Q: What does phonons alone in PBEsol, at 300 K give for Ca2NaN [P6_3/mmc]?
A: The 300 K mean free path of conduction electrons is 26.0 nm.

Q: What does phonons alone in PBEsol, at 300 K give for SnZn4NaAs2 [R-3m]?
A: The 300 K mean free path of conduction electrons is 7.7 nm.